Calculated properties

Task: estimate the optB88-vdW//rev-vdW-DF2 result for F atom transfer from adsorbed SiF$_2$CH$_3$ to the Si-terminated NiSi$_2$(111) surface, leaving SiFCH$_3$* (remark: not checked against measurements).
Answer: reaction energy (each species adsorbed separately) 0.35 eV

Q: What does HSE06-D3//r2SCAN+rVV10 give for MeOH adsorbed on bare bixbyite Y2O3(111) (coverage 0.52 per nm², reacted: split into CH3O (on Y) and H (on O), 1 O-H bond opened) (remark: other products may be lower)?
A: The reactive adsorption energy from the gas (negative if exothermic) is -2.40 eV.

Task: estimate the ωB97M-V//ωB97X-D3(BJ) result for the gas-phase dissociation WH2F2⁺ → WH2F⁺ + F (remark: not checked against measurements).
Answer: dissociation energy at 0 K 6.02 eV

Q: What does r2SCAN give for an In atom (bonded to 6 O; 3.94 Å from the defect) at interstitial H (charge -1; as H on metal; nearest metals In at 1.8 Å, In at 2.0 Å, In at 2.9 Å, In at 2.9 Å and In at 3.0 Å) in non-crystalline In-Zn oxide of metal composition In:Zn = 1:1 (remark: such values missed their lab check, which had only other elements; a learned potential made the glass; usually not the lowest form at this charge)?
A: The quadrupole coupling C_Q of ¹¹⁵In is -168 MHz and the field-gradient asymmetry η is 0.62.

Task: estimate the HSE06-D3(BJ)//r2SCAN+rVV10 result for the reaction Mg* + 2 Cl* + 2 CH3CN(g) → Mg vacancy + MgCl2(CH3CN)2(g) at a top Mg atom (originally bonded to 5 Cl) on (10-14) MgCl$_2$ (1.56 nm² cell) (remark: not checked against measurements).
Answer: overall reaction energy per atom removed 1.57 eV

Q: What does r2SCAN+rVV10//rev-vdW-DF2 give for the reaction Ta(N(CH3)2)3(NH2)* → Ta(N(CH3)2)3* + NH2* on N-terminated ε-TaN(10-11) (remark: this method puts whole depositions too far uphill)?
A: The reaction energy (each species adsorbed separately) is -0.50 eV.

Task: estimate the rev-vdW-DF2//r2SCAN+rVV10 result for an inhibitor layer of CF3C2H4SH (bound by CF3C2H4SH → C3H4SF3* + ½ H2) on bare W(110) (1.48 nm² cell) (remark: r2SCAN+rVV10 missed its lab check on layers' densities and losses; its electronic state is in doubt).
Answer: reaction energy per added molecule (from 0 to 0.7 per nm²) -2.43 eV, reaction energy per added molecule (from 0.7 to 1.3 per nm²) -2.45 eV, reaction energy per added molecule (from 1.3 to 2 per nm²) -2.59 eV, reaction energy per added molecule (from 2 to 2.7 per nm²) -2.56 eV, reaction energy per added molecule (from 2.7 to 3.4 per nm²) -2.55 eV and reaction energy per added molecule (from 3.4 to 4 per nm²) -2.51 eV

Task: estimate the HSE06-D3(BJ)//r2SCAN+rVV10 result for the reaction O-[C4H12NSi]* + MoO2Cl2 → O-MoOCl2(O[C4H12NSi])* at a full inhibitor layer of bis(dimethylamino)dimethylsilane (bound by SiMe2(NMe2)2 + H* → SiC4H12N* + C2H7N; 2.3 per nm²) on hydroxylated (-111) surface of monoclinic ZrO$_2$, with 4.5 bridging OH groups per nm² (1.33 nm² cell) (remark: not checked against measurements; the reference layer relaxed to a lower form; the top may be a constrained point on the way into the layer).
Answer: transition-state energy (relative to the separated reactants) 1.13 eV

Q: What does HSE06 give for interstitial H next to interstitial O in HfO2 [Pca21] (charge 0, spin 1/2, about C1 symmetry, nucleus: O with 1 O at 2.05 Å and 3 Hf at 2.09 to 2.22 Å, 2.05 Å from the atom with the most spin) (remark: this charge is never the stable one; the electron may be partly the host's own)?
A: The principal ¹⁷O hyperfine value (smallest in size) is 3.78 MHz, the principal ¹⁷O hyperfine value (middle in size) is 4.33 MHz, the principal ¹⁷O hyperfine value (largest in size) is -203 MHz and the core-polarization part of the isotropic ¹⁷O hyperfine coupling is 59.3 MHz.

Q: What does B2GP-PLYP-D3(BJ)//ωB97X-D3(BJ) give for the splitting of a free SbHCl$_2$ molecule into neutral SbCl$_2$ and H fragments (remark: not checked against measurements)?
A: The bond dissociation energy at 0 K is 2.51 eV.

Task: estimate the r2SCAN+rVV10 result for the band of the Si-H stretch of SiH bonded to three Si (2 modes per cell) at the reacting site after the step Cl* + H* → HCl(g) (at two bonded surface atoms (Si-Cl and Ge-H)) on otherwise H-passivated (110) surface of Si (1.3 nm² cell) (remark: not checked against measurements; this method's intensities are noisy on Si and Ge, and weak ones by twofold or more; the product may have lower forms).
Answer: infrared intensity (per cell, field normal to the surface) 27 km/mol

Task: estimate the LAK on r2SCAN geometries result for diamond-structure Ge (Fd-3m) in which Al replaces 1.56% of the atoms (N_Al = 6.8×10²⁰ cm⁻³) (periodic array of neutral dopants, at the undoped r2SCAN lattice, no spin-orbit coupling, conduction band edge taken at L) (remark: not checked against measurements).
Answer: Fermi level below the valence band edge (undoped host with as many holes in jellium) 0.321 eV

Q: What does r2SCAN+rVV10 give for the reaction Al-O + NH3 → Al-NH2 + H-O of one molecule with one Al-O bond in vitreous Al$_2$O$_3$ (at one 1.82 Å bond picked as typical, with the attacked Al bonded to 5 O, and the leaving O to 3 Al at angles of 118° and 132° to the bond) (remark: this method missed its lab check on reaction energies; a learned potential made the glass; other bonds change too; the search is unsure in glasses with a metal; the attacked bond doesn't fully break)?
A: The free energy of reaction (each gas at 1 bar, 25 °C) is 2.38 eV, the free energy of reaction (each gas at 1 bar, 400 °C) is 3.06 eV and the free energy of reaction (each gas at 1 bar, 900 °C) is 3.94 eV.

Task: estimate the rev-vdW-DF2 result for the bond-breaking step that turns adsorbed CH$_3$CO into adsorbed CH$_3$C plus oxygen adatom on Co/Si-terminated CoSi$_2$(110) (remark: not checked against measurements).
Answer: reaction energy (each species adsorbed separately) -1.15 eV

Q: What does r2SCAN-D4//PBE0-D3(BJ) give for the gas-phase reaction TaCl5(NH2Me) → TaCl5 + MeNH2 (remark: not checked against measurements)?
A: The bond dissociation enthalpy at 298 K is 123.6 kJ/mol.

Q: What does scalar-relativistic Hartree-Fock give for the Sc + I system (two neutral atoms in free space) (lowest electronic state found, classical scattering by the repulsive part of the potential, by centre-of-mass energy) (remark: not checked against measurements)?
A: The momentum-transfer cross section (at 100 eV) is 5.14 Å², the momentum-transfer cross section (at 300 eV) is 3.02 Å², the momentum-transfer cross section (at 1000 eV) is 1.49 Å² and the momentum-transfer cross section (at 3000 eV) is 0.746 Å².

Task: estimate the transition-state theory on rev-vdW-DF2//r2SCAN+rVV10 (no better than guessing on published processes) result for the initial uptake of trichloro(cyclopentadienyl)hafnium after the inhibitor acetylacetone (enol) (100 Pa; a layer with a one-molecule gap in each cell wherever it stays) on adsorbate-free W(110) against non-crystalline Si$_3$N$_4$ with 4.3 NH$_2$ and 4.3 NH per square nanometre (precursor at 10 Pa) (remark: this method missed its lab check on sticking probabilities; first steps on ideal surfaces, not a film's selectivity; one patch of a glass that a learned potential made; the slab has a lower form; this approach missed its lab check on selectivity; uptake on W(110) may be too high).
Answer: log10 of the uptake rate on W(110) over that on Si3N4 (150 °C) 2.1 and log10 of the uptake rate on W(110) over that on Si3N4 (250 °C) 3.0

Task: estimate the rev-vdW-DF2 result for the decomposition of SiHF$_3$* into SiF$_3$* and H* over Ni/Si-terminated NiSi(010) (lattice constants ordered b < a < c) (remark: not checked against measurements).
Answer: reaction energy (each species adsorbed separately) -0.66 eV

Q: What does r2SCAN give for an O atom (bonded to 2 Ga and 2 Zn; 3.88 Å from the defect) at interstitial H (charge -1; as a hydroxyl; nearest metals Ga at 2.4 Å, Zn at 2.6 Å, In at 2.9 Å, Zn at 3.0 Å and Zn at 3.0 Å) in amorphous indium gallium zinc oxide with an atomic ratio of In:Ga:Zn = 1:3:2 (remark: not checked against measurements; a learned potential made the glass; metals trap two of the electrons, and in HSE06 such forms are almost never as stable as charge +1; includes a lasting rearrangement of the glass; without the cell's charged background, about 0.2 eV higher per unit of positive charge; with the core hole its sign may differ)?
A: The initial-state O 1s binding-energy shift (relative to its element's mean in the defect-free film) is 0.90 eV and the initial-state O 1s binding-energy shift (relative to the same atom without the defect) is 0.13 eV.

Q: What does r2SCAN give for the C54 TiSi2(001) / 4 atomic planes of rock-salt TiN(001) / C54 TiSi2(001) junction (listed from the bottom up, matched at 5:12:5 surface cells, strained by up to 3.9%, each crystal's close-packed rows turned from the last one's by 15° then 15°, with a the shortest axis and c the longest) (remark: an idealized interface)?
A: The interlayer spacing (between the lower TiSi2 and the TiN) is 2.48 Å, the shortest Si-N distance (between the lower TiSi2 and the TiN) is 2.88 Å, the shortest Si-Ti distance (between the lower TiSi2 and the TiN) is 2.60 Å, the shortest Ti-N distance (between the lower TiSi2 and the TiN) is 2.11 Å and the shortest Ti-Ti distance (between the lower TiSi2 and the TiN) is 2.73 Å.

Q: What does r2SCAN+rVV10 give for the reaction Si-CH3 + HBr → Si-Br + CH4 of one molecule with one Si-CH3 bond in a-SiCN:H with 39 at.% H (modeled as Si$_{36}$N$_{22}$C$_{28}$H$_{54}$) (at one 1.86 Å bond picked as typical, with the attacked Si bonded to 2 N and 2 C, and the leaving C to 3 H and 1 Si at angles of 110°, 111° and 112° to the bond, before the molecule comes) (remark: the glass is a bond-switching model)?
A: The Bader charge of the attacked Si is 2.96 e and the Bader charge of the leaving C is -0.74 e.

Task: estimate the r2SCAN+rVV10 result for perovskite PbHfO3 (stress-free, space group R3c) (remark: not checked against measurements).
Answer: mean bond length of Pb 2.649 Å, shortest bond of Pb 2.543 Å, effective coordination number of Pb 7, largest displacement of Pb from its ideal site 0.44 Å, mean bond length of Hf 2.079 Å and shortest bond of Hf 2.040 Å

Task: estimate the LAK + Landauer transport result for the Σ9 (552)/(-1-12)[1-10] asymmetric tilt grain boundary in CsCl-type IrAl (remark: the same calculation in r2SCAN missed its lab check on pure metals' clean boundaries; may not be converged).
Answer: specific resistance 14.9 fΩ m², mean electron reflection probability 80.8 % and Landauer conductance per area 0.05413 ×10¹⁵ S/m²

Q: What does r2SCAN+rVV10 give for one HCl molecule in BPSG with an atomic ratio B:P:Si = 3:2:14 (modeled as Si$_{28}$B$_6$P$_4$O$_{75}$) (at one cell's lowest site, centred 2.9 Å from the nearest atom of the undisturbed glass, closest contact H to O 1.61 Å, at rest) (remark: the glass is a bond-switching model; for the intact gas, which may also react with the glass)?
A: The Bader charge of the molecule is -0.04 e, the bond length in the molecule is 1.338 Å, the largest displacement of an atom of the glass is 1.08 Å, the strain energy of the glass is 0.15 eV and the strain energy that stays once the gas is removed is 0.04 eV.

Q: What does LAK + Boltzmann transport with a constant mean free path give for LuNi [Pnma] (r2SCAN structure, axes b < c < a) (remark: the same calculation in r2SCAN missed its lab check; so anisotropic that a polycrystal's value can lie far from the mean)?
A: The apparent carrier density from the size of the mean Hall coefficient at 295 K is 10.5 ×10²² cm⁻³ and the Hall mobility at 295 K per nm of mean free path is 0.433 cm²/(V s).

Q: What does r2SCAN give for an O atom (bonded to 3 Ga at 1.85 to 1.99 Å) in a-InGaZnO$_4$ model prepared by cooling at 270 K/ps (defect-free, quenched sample 6) (remark: such values missed their lab check; a learned potential made the glass)?
A: The quadrupole coupling C_Q of ¹⁷O is 3.86 MHz and the field-gradient asymmetry η is 0.55.

Task: estimate the PBEsol on r2SCAN geometries result for the point defect $\mathrm{Ni_{Zr}}$ in Zr [P6$_3$/mmc, hexagonal] (remark: not checked against measurements).
Answer: solution energy (against bulk Ni) 0.49 eV

Task: estimate the ωB97X-D3(BJ) result for gaseous GeH⁺ (singlet, cation of: germylidyne radical).
Answer: zero-point energy 0.128 eV and harmonic wavenumber 2068 cm-1

Q: What does r2SCAN+rVV10 give for hexafluoroacetylacetone (enol) adsorbed on bare Ni(111) (coverage 1.20 per nm², intact)?
A: The net Bader charge on the adsorbate is -1.04 e, the work function change on adsorption is 0.02 eV and the magnitude of the adsorbate's Hirshfeld spin moment is 0.02 μB.

Q: What does scalar-relativistic LDA give for the B + Sb system (two neutral atoms in free space) (lowest electronic state found, head-on collision, by centre-of-mass energy) (remark: not checked against measurements)?
A: The distance of closest approach (at 1000 eV) is 0.4017 Å and the distance of closest approach (at 3000 eV) is 0.2541 Å.

Task: estimate the HSE06 result for O vacancy near the amorphous Al$_2$O$_3$/amorphous InGaZnO$_4$ interface (0.7 Å into the amorphous InGaZnO4 from interface 2) (remark: one site in one model; one charge is only metastable; the glass itself may hold the carrier; a lower structure may be missing; this method missed its lab check).
Answer: transition level above valence band of amorphous InGaZnO4 (+2/0) 3.01 eV

Task: estimate the PBEsol + Boltzmann transport with a constant mean free path result for La2RhIn8 [P4/mmm] (r2SCAN structure) (remark: the same calculation in r2SCAN missed its lab check; so anisotropic that a polycrystal's value can lie far from the mean).
Answer: ordinary weak-field Hall coefficient at 295 K (negative if electron-like) (field along a) -2.23 ×10⁻¹⁰ m³/C, ordinary weak-field Hall coefficient at 295 K (negative if electron-like) (field along c) -4.73 ×10⁻¹⁰ m³/C and ordinary weak-field Hall coefficient at 295 K (negative if electron-like) (averaged over directions) -3.06 ×10⁻¹⁰ m³/C